Relaxed structures from a DFT study of these cases, among others:
- the reaction 1/2 F2(g) → F(surface) on initially bare Al(110), after adsorbing 1.1 F per nm²
- the reaction F(g) → F(surface) on initially bare Al(110), after adsorbing 1.1 F per nm²
- the reaction HF(g) → F(surface) + 1/2 H2(g) on initially bare Al(110), after adsorbing 1.1 F per nm²
- the removal of one surface atom as AlF(g) on initially bare Al(110), after adsorbing 1.1 F per nm²
- the removal of one surface atom as Al(g) on bare Al(110)
- the reaction 1/2 F2(g) → F(surface) on initially bare Al(110), after adsorbing 2.2 F per nm²
- the reaction F(g) → F(surface) on initially bare Al(110), after adsorbing 2.2 F per nm²
- the reaction HF(g) → F(surface) + 1/2 H2(g) on initially bare Al(110), after adsorbing 2.2 F per nm²

They can include metastable forms and reference structures, such as a clean host or a free molecule. Learned potentials proposed many of the starting structures, and made any amorphous part.

The surface at one coverage (Al64F), relaxed in r2SCAN+rVV10 with the first 24 atoms held:
65
Lattice="11.281 0 0 0 7.9769 0 0 0 29" pbc="T T F"
Al 1.41 1.994 2
Al 4.23 1.994 2
Al 7.051 1.994 2
Al 9.871 1.994 2
Al 1.41 5.983 2
Al 4.23 5.983 2
Al 7.051 5.983 2
Al 9.871 5.983 2
Al 0 0 3.41
Al 2.82 0 3.41
Al 5.641 0 3.41
Al 8.461 0 3.41
Al 0 3.988 3.41
Al 2.82 3.988 3.41
Al 5.641 3.988 3.41
Al 8.461 3.988 3.41
Al 1.41 1.994 4.82
Al 4.23 1.994 4.82
Al 7.051 1.994 4.82
Al 9.871 1.994 4.82
Al 1.41 5.983 4.82
Al 4.23 5.983 4.82
Al 7.051 5.983 4.82
Al 9.871 5.983 4.82
Al 0 0 6.244
Al 2.813 0 6.224
Al 5.64 0 6.218
Al 8.468 0 6.223
Al 0 3.989 6.232
Al 2.817 3.989 6.227
Al 5.64 3.989 6.222
Al 8.464 3.989 6.227
Al 1.405 2.002 7.648
Al 4.226 1.997 7.63
Al 7.055 1.997 7.63
Al 9.876 2.002 7.647
Al 1.405 5.976 7.647
Al 4.226 5.98 7.63
Al 7.055 5.98 7.63
Al 9.876 5.976 7.647
Al 2.828 0 9.018
Al 5.64 0 9.004
Al 8.453 0 9.017
Al 2.806 3.989 9.038
Al 5.641 3.989 9.013
Al 8.474 3.989 9.038
Al 0 0 9.058
Al 0 3.989 9.06
Al 1.407 1.967 10.539
Al 4.237 2.004 10.46
Al 7.044 2.004 10.459
Al 9.874 1.968 10.538
Al 1.407 6.01 10.538
Al 4.237 5.974 10.459
Al 7.044 5.974 10.459
Al 9.874 6.01 10.537
Al 2.889 0.001 11.777
Al 5.641 0.001 11.779
Al 8.392 0.001 11.777
Al 0 3.989 11.824
Al 2.827 3.99 11.81
Al 5.641 3.989 11.801
Al 8.453 3.99 11.81
Al 11.278 0.001 11.986
F 0.001 0 13.654

The surface at one coverage (Al64F2), relaxed in r2SCAN+rVV10 with the first 24 atoms held:
66
Lattice="11.281 0 0 0 7.9769 0 0 0 29" pbc="T T F"
Al 1.41 1.994 2
Al 4.23 1.994 2
Al 7.051 1.994 2
Al 9.871 1.994 2
Al 1.41 5.983 2
Al 4.23 5.983 2
Al 7.051 5.983 2
Al 9.871 5.983 2
Al 0 0 3.41
Al 2.82 0 3.41
Al 5.641 0 3.41
Al 8.461 0 3.41
Al 0 3.988 3.41
Al 2.82 3.988 3.41
Al 5.641 3.988 3.41
Al 8.461 3.988 3.41
Al 1.41 1.994 4.82
Al 4.23 1.994 4.82
Al 7.051 1.994 4.82
Al 9.871 1.994 4.82
Al 1.41 5.983 4.82
Al 4.23 5.983 4.82
Al 7.051 5.983 4.82
Al 9.871 5.983 4.82
Al 2.827 0 6.216
Al 5.643 0 6.24
Al 8.455 0 6.226
Al 11.279 0 6.215
Al 2.822 3.988 6.215
Al 5.646 3.988 6.226
Al 8.458 3.989 6.24
Al 11.274 3.988 6.216
Al 1.41 1.994 7.618
Al 4.238 1.998 7.637
Al 9.863 1.99 7.637
Al 1.41 5.983 7.618
Al 4.238 5.979 7.637
Al 9.863 5.987 7.637
Al 7.051 1.994 7.651
Al 7.05 5.983 7.651
Al 2.809 0 8.997
Al 8.47 0 9.039
Al 11.268 0 9.008
Al 0.011 3.988 8.997
Al 2.833 3.988 9.008
Al 5.63 3.988 9.039
Al 5.656 0 9.06
Al 8.446 3.988 9.06
Al 1.41 1.994 10.429
Al 1.41 5.983 10.429
Al 4.226 1.957 10.504
Al 9.875 2.031 10.505
Al 9.875 5.946 10.504
Al 4.226 6.019 10.505
Al 7.051 1.995 10.568
Al 7.051 5.982 10.568
Al 0.005 0 11.779
Al 2.75 0 11.764
Al 8.527 0 11.787
Al 0.069 3.988 11.764
Al 2.816 3.988 11.779
Al 5.574 3.988 11.787
Al 5.639 0 11.973
Al 8.463 3.989 11.973
F 5.599 0.001 13.636
F 8.5 3.989 13.637

The surface at one coverage (Al64F4), relaxed in r2SCAN+rVV10 with the first 24 atoms held:
68
Lattice="11.281 0 0 0 7.9769 0 0 0 29" pbc="T T F"
Al 1.41 1.994 2
Al 4.23 1.994 2
Al 7.051 1.994 2
Al 9.871 1.994 2
Al 1.41 5.983 2
Al 4.23 5.983 2
Al 7.051 5.983 2
Al 9.871 5.983 2
Al 0 0 3.41
Al 2.82 0 3.41
Al 5.641 0 3.41
Al 8.461 0 3.41
Al 0 3.988 3.41
Al 2.82 3.988 3.41
Al 5.641 3.988 3.41
Al 8.461 3.988 3.41
Al 1.41 1.994 4.82
Al 4.23 1.994 4.82
Al 7.051 1.994 4.82
Al 9.871 1.994 4.82
Al 1.41 5.983 4.82
Al 4.23 5.983 4.82
Al 7.051 5.983 4.82
Al 9.871 5.983 4.82
Al -0.001 0 6.237
Al 2.809 0 6.205
Al 5.642 0.001 6.209
Al 8.47 0 6.213
Al 2.82 3.988 6.218
Al 5.644 3.989 6.228
Al 8.46 3.989 6.231
Al 11.278 3.988 6.199
Al 1.404 2.001 7.636
Al 4.227 1.994 7.614
Al 7.056 1.991 7.629
Al 9.87 1.995 7.641
Al 1.404 5.976 7.636
Al 4.226 5.984 7.614
Al 7.056 5.987 7.629
Al 9.87 5.983 7.641
Al 2.829 0.001 9.003
Al 2.789 3.99 9.02
Al 5.626 3.991 8.996
Al 8.501 3.99 9.037
Al 11.279 3.99 9.009
Al 5.65 7.975 9.004
Al 8.444 7.975 9.04
Al 11.271 0 9.083
Al 4.232 2.008 10.445
Al 4.234 5.972 10.449
Al 1.4 1.93 10.519
Al 7.037 2.058 10.518
Al 7.038 5.918 10.53
Al 1.399 6.049 10.52
Al 9.883 1.941 10.563
Al 9.879 6.037 10.57
Al 2.898 0.002 11.799
Al 5.634 0.004 11.761
Al 8.366 0.006 11.815
Al 0.042 3.99 11.758
Al 2.774 3.991 11.762
Al 5.535 3.989 11.834
Al 8.556 3.986 11.845
F 5.728 3.899 13.681
F 8.356 3.885 13.687
F 7.021 1.691 14.663
Al 7.036 3.334 14.704
F 7.04 4.157 16.112

The surface at one coverage (Al64F6), relaxed in r2SCAN+rVV10 with the first 24 atoms held:
70
Lattice="11.281 0 0 0 7.9769 0 0 0 29" pbc="T T F"
Al 1.41 1.994 2
Al 4.23 1.994 2
Al 7.051 1.994 2
Al 9.871 1.994 2
Al 1.41 5.983 2
Al 4.23 5.983 2
Al 7.051 5.983 2
Al 9.871 5.983 2
Al 0 0 3.41
Al 2.82 0 3.41
Al 5.641 0 3.41
Al 8.461 0 3.41
Al 0 3.988 3.41
Al 2.82 3.988 3.41
Al 5.641 3.988 3.41
Al 8.461 3.988 3.41
Al 1.41 1.994 4.82
Al 4.23 1.994 4.82
Al 7.051 1.994 4.82
Al 9.871 1.994 4.82
Al 1.41 5.983 4.82
Al 4.23 5.983 4.82
Al 7.051 5.983 4.82
Al 9.871 5.983 4.82
Al 0 0.001 6.2
Al 2.825 0 6.221
Al 5.644 0.001 6.218
Al 8.466 0.003 6.231
Al 0.001 3.993 6.221
Al 2.823 3.991 6.23
Al 5.641 3.991 6.225
Al 8.461 3.994 6.187
Al 1.409 1.997 7.623
Al 4.239 2.002 7.638
Al 7.05 2.013 7.637
Al 9.869 2.007 7.628
Al 1.414 5.981 7.618
Al 4.242 5.979 7.631
Al 7.04 5.995 7.621
Al 9.865 5.981 7.63
Al 0.005 0.018 8.992
Al 2.825 0.025 9.021
Al 2.814 3.956 9.026
Al 5.658 3.954 9.048
Al 8.457 3.984 8.986
Al 11.251 3.984 9.024
Al 8.45 0.037 9.072
Al 5.662 0.06 9.07
Al 4.171 5.93 10.441
Al 1.357 5.974 10.411
Al 7.063 5.993 10.402
Al 1.421 1.991 10.524
Al 9.869 1.974 10.497
Al 9.837 6.045 10.472
Al 4.196 2.01 10.707
Al 7.088 1.958 10.693
Al 11.22 4.01 11.777
Al 5.707 4.105 11.843
Al 8.494 4.051 11.762
Al 11.27 7.966 11.765
Al 2.688 4.057 11.87
Al 5.558 7.808 11.86
Al 2.72 7.863 11.864
F 6.93 0.907 12.277
F 5.438 7.159 13.541
F 2.966 4.675 13.568
F 5.422 4.672 13.554
F 2.977 7.184 13.562
Al 4.194 5.925 14.065
F 4.211 5.933 15.699

The surface at one coverage (Al64F8), relaxed in r2SCAN+rVV10 with the first 24 atoms held:
72
Lattice="11.281 0 0 0 7.9769 0 0 0 29" pbc="T T F"
Al 1.41 1.994 2
Al 4.23 1.994 2
Al 7.051 1.994 2
Al 9.871 1.994 2
Al 1.41 5.983 2
Al 4.23 5.983 2
Al 7.051 5.983 2
Al 9.871 5.983 2
Al 0 0 3.41
Al 2.82 0 3.41
Al 5.641 0 3.41
Al 8.461 0 3.41
Al 0 3.988 3.41
Al 2.82 3.988 3.41
Al 5.641 3.988 3.41
Al 8.461 3.988 3.41
Al 1.41 1.994 4.82
Al 4.23 1.994 4.82
Al 7.051 1.994 4.82
Al 9.871 1.994 4.82
Al 1.41 5.983 4.82
Al 4.23 5.983 4.82
Al 7.051 5.983 4.82
Al 9.871 5.983 4.82
Al 2.827 0 6.207
Al 5.646 -0.001 6.21
Al 11.274 0 6.208
Al 2.827 3.988 6.207
Al 5.646 3.989 6.21
Al 8.457 3.99 6.211
Al 11.274 3.988 6.208
Al 8.457 7.976 6.211
Al 1.414 1.994 7.6
Al 4.236 1.994 7.631
Al 7.049 1.994 7.635
Al 9.865 1.994 7.611
Al 1.414 5.983 7.593
Al 4.234 5.983 7.629
Al 7.05 5.983 7.635
Al 9.868 5.983 7.608
Al 2.831 0.013 8.997
Al 8.445 0.006 9.021
Al 11.278 0.014 8.99
Al 2.831 3.976 8.997
Al 8.445 3.982 9.021
Al 11.278 3.974 8.99
Al 5.645 0.006 9.069
Al 5.645 3.983 9.069
Al 9.869 5.983 10.428
Al 9.89 1.994 10.471
Al 1.378 5.983 10.464
Al 4.274 5.983 10.517
Al 7.03 5.983 10.538
Al 1.386 1.994 10.601
Al 4.24 1.994 10.561
Al 7.026 1.994 10.556
Al 2.845 4.045 11.753
Al 8.461 3.994 11.773
Al 11.203 4.037 11.822
Al 2.845 7.919 11.753
Al 11.203 7.928 11.822
Al 8.461 7.971 11.773
F 2.746 4.129 13.563
F 0.261 4.169 13.615
F 0.261 7.796 13.615
F 2.746 7.837 13.563
Al 1.512 0.568 14.68
Al 1.512 3.421 14.68
F 0.383 1.994 14.757
F 2.636 1.994 14.784
F 1.53 4.251 16.08
F 1.53 7.715 16.08

The surface at one coverage (Al64F12), relaxed in r2SCAN+rVV10 with the first 24 atoms held:
76
Lattice="11.281 0 0 0 7.9769 0 0 0 29" pbc="T T F"
Al 1.41 1.994 2
Al 4.23 1.994 2
Al 7.051 1.994 2
Al 9.871 1.994 2
Al 1.41 5.983 2
Al 4.23 5.983 2
Al 7.051 5.983 2
Al 9.871 5.983 2
Al 0 0 3.41
Al 2.82 0 3.41
Al 5.641 0 3.41
Al 8.461 0 3.41
Al 0 3.988 3.41
Al 2.82 3.988 3.41
Al 5.641 3.988 3.41
Al 8.461 3.988 3.41
Al 1.41 1.994 4.82
Al 4.23 1.994 4.82
Al 7.051 1.994 4.82
Al 9.871 1.994 4.82
Al 1.41 5.983 4.82
Al 4.23 5.983 4.82
Al 7.051 5.983 4.82
Al 9.871 5.983 4.82
Al 2.827 0.006 6.205
Al 5.648 0.007 6.239
Al 8.446 0.006 6.205
Al 11.275 0.006 6.199
Al 2.829 3.988 6.202
Al 5.645 3.989 6.197
Al 8.453 3.989 6.222
Al 11.272 3.99 6.206
Al 1.413 2 7.592
Al 4.242 1.992 7.629
Al 7.055 2.007 7.642
Al 9.871 2.005 7.609
Al 1.415 5.999 7.581
Al 4.247 5.999 7.609
Al 7.056 5.972 7.614
Al 9.849 5.985 7.553
Al 0.003 0.028 9.038
Al 2.811 0.026 9.014
Al 2.853 4.02 8.969
Al 5.628 3.973 9.021
Al 5.681 0.028 9.114
Al 8.46 0.052 9.099
Al 11.226 3.999 9.06
Al 8.479 3.886 9.19
Al 9.84 6.01 10.287
Al 1.454 2.106 10.379
Al 7.038 5.945 10.393
Al 1.422 5.976 10.359
Al 4.258 6.096 10.525
Al 9.986 1.942 10.585
Al 4.25 1.954 10.555
Al 7.057 1.951 10.668
Al 2.683 0.032 11.759
Al 5.612 4.043 11.776
Al 2.909 4.072 11.776
F 10 6.474 12.03
Al 0.34 1.037 12.624
Al 8.521 1.421 12.77
F 2.207 4.117 13.441
F 8.747 4.956 13.491
F 8.57 7.791 13.662
F 0.015 5.276 13.811
Al 9.846 6.464 13.783
F 0.603 2.277 13.944
F 11.041 7.803 13.919
F 8.528 2.513 14.203
Al 0.825 3.911 14.593
Al 8.826 4.138 15.053
F 10.449 3.611 15.397
F 9.46 5.944 15.425
F 1.645 4.139 15.988
F 7.613 4.081 16.14

The surface at one coverage (Al64F16), relaxed in r2SCAN+rVV10 with the first 24 atoms held:
80
Lattice="11.281 0 0 0 7.9769 0 0 0 29" pbc="T T F"
Al 1.41 1.994 2
Al 4.23 1.994 2
Al 7.051 1.994 2
Al 9.871 1.994 2
Al 1.41 5.983 2
Al 4.23 5.983 2
Al 7.051 5.983 2
Al 9.871 5.983 2
Al 0 0 3.41
Al 2.82 0 3.41
Al 5.641 0 3.41
Al 8.461 0 3.41
Al 0 3.988 3.41
Al 2.82 3.988 3.41
Al 5.641 3.988 3.41
Al 8.461 3.988 3.41
Al 1.41 1.994 4.82
Al 4.23 1.994 4.82
Al 7.051 1.994 4.82
Al 9.871 1.994 4.82
Al 1.41 5.983 4.82
Al 4.23 5.983 4.82
Al 7.051 5.983 4.82
Al 9.871 5.983 4.82
Al 0.002 0.001 6.193
Al 8.466 0.006 6.19
Al 0.007 3.989 6.213
Al 2.814 3.993 6.222
Al 5.639 3.993 6.215
Al 8.468 3.982 6.213
Al 2.814 7.969 6.21
Al 5.635 7.971 6.217
Al 1.408 2.022 7.621
Al 4.223 2.01 7.585
Al 7.013 2.024 7.611
Al 9.872 2.031 7.579
Al 1.407 5.965 7.615
Al 7.049 5.956 7.578
Al 9.881 5.955 7.573
Al 4.226 5.943 7.655
Al 8.44 0.008 8.905
Al 11.25 0.025 8.97
Al 5.593 7.906 9.038
Al 2.827 7.95 8.974
Al 2.834 3.994 9.112
Al 8.441 4.002 9.071
Al 5.63 4.019 9.172
Al 11.27 4.01 9.169
Al 1.379 1.938 10.416
Al 4.177 1.881 10.408
Al 6.99 1.883 10.394
Al 9.762 1.97 10.375
Al 1.388 6.091 10.427
Al 7.092 6.069 10.378
Al 9.831 6.069 10.377
Al 11.096 0.104 11.75
F 5.372 4.075 12.709
Al 2.434 1.351 12.843
Al 8.294 1.354 12.784
F 2.436 4.047 12.752
F 8.256 4.053 12.752
Al 2.322 6.8 12.834
Al 8.302 6.762 12.78
F 11.012 4.042 12.894
F 3.766 5.878 13.592
F 3.803 2.293 13.732
F 6.929 2.272 13.758
Al 3.945 4.092 13.844
F 6.945 5.863 13.751
F 9.463 2.259 13.919
Al 6.777 4.067 13.884
F 9.477 5.848 13.906
F 1.277 2.265 14.003
Al 9.595 4.053 14.034
F 1.226 5.853 13.989
Al 1.129 4.053 14.059
F 5.347 4.109 15.009
F 2.623 4.107 15.112
F 8.136 4.065 15.122
F 10.991 4.052 15.207

The surface at one coverage (Al64F24), relaxed in r2SCAN+rVV10 with the first 24 atoms held:
88
Lattice="11.281 0 0 0 7.9769 0 0 0 29" pbc="T T F"
Al 1.41 1.994 2
Al 4.23 1.994 2
Al 7.051 1.994 2
Al 9.871 1.994 2
Al 1.41 5.983 2
Al 4.23 5.983 2
Al 7.051 5.983 2
Al 9.871 5.983 2
Al 0 0 3.41
Al 2.82 0 3.41
Al 5.641 0 3.41
Al 8.461 0 3.41
Al 0 3.988 3.41
Al 2.82 3.988 3.41
Al 5.641 3.988 3.41
Al 8.461 3.988 3.41
Al 1.41 1.994 4.82
Al 4.23 1.994 4.82
Al 7.051 1.994 4.82
Al 9.871 1.994 4.82
Al 1.41 5.983 4.82
Al 4.23 5.983 4.82
Al 7.051 5.983 4.82
Al 9.871 5.983 4.82
Al 8.461 0.002 6.193
Al 0.01 3.987 6.22
Al 2.817 3.988 6.215
Al 5.632 3.988 6.22
Al 8.46 3.984 6.205
Al 0.01 7.975 6.209
Al 2.817 7.975 6.21
Al 5.634 7.976 6.21
Al 9.876 5.962 7.549
Al 1.419 2.011 7.558
Al 4.225 2.007 7.579
Al 7.044 2.013 7.563
Al 9.888 2.014 7.555
Al 1.409 5.958 7.618
Al 4.223 5.963 7.584
Al 7.043 5.963 7.554
Al 8.451 0.011 9.005
Al 0.025 7.956 9.032
Al 8.469 3.987 9.147
Al 2.828 7.946 9.08
Al 5.639 7.973 9.057
Al 0.002 4.017 9.188
Al 2.822 4.007 9.195
Al 5.637 3.979 9.182
Al 1.45 1.943 10.303
Al 9.891 1.933 10.326
Al 7.059 6.022 10.336
Al 9.832 6.072 10.323
Al 4.245 1.932 10.401
Al 7.091 1.944 10.361
Al 4.219 6.024 10.417
Al 1.391 6.026 10.587
F 9.88 6.58 12.097
F 1.368 1.685 12.165
F 4.477 1.673 12.228
F 6.965 1.7 12.189
F 10.099 1.661 12.205
F 4.468 6.248 12.229
F 6.948 6.214 12.166
Al 0.211 6.344 12.938
F 0.139 3.654 13.327
Al 0.118 1.69 13.398
F 5.782 3.924 13.414
Al 5.76 1.257 13.49
F 3.024 3.854 13.484
F 8.598 3.895 13.477
Al 5.756 6.646 13.48
F 0.164 7.951 13.769
F 10.282 5.646 14.246
F 1.44 5.658 14.24
F 7.036 5.736 14.534
F 4.554 2.138 14.626
F 1.422 2.152 14.609
F 7.041 2.151 14.579
F 10.15 2.161 14.646
Al 1.627 3.944 14.627
Al 7.191 3.945 14.63
Al 9.986 3.959 14.644
F 4.542 5.726 14.58
Al 4.408 3.933 14.661
F 0.175 4.032 15.723
F 2.979 3.991 15.806
F 5.811 3.954 15.82
F 8.618 4.028 15.794
